Calculated properties

compound; space group; system; method; result
Nb2AlC; R-3m; +1.5% biaxial strain in the (0001) plane; r2SCAN+D3(BJ); "DOS within ~0.2 eV of EF 0.510 states/eV per atom; average Fermi velocity 4.492 10⁵ m/s; energy difference ΔE with respect to the unstrained lattice 5.958 meV/atom; ⟨σ∥⟩ (tension positive) 4.566 GPa"
ZrNb2CN2; Imm2; -; DFT-r2SCAN; volume per atom 11.4 Å3/atom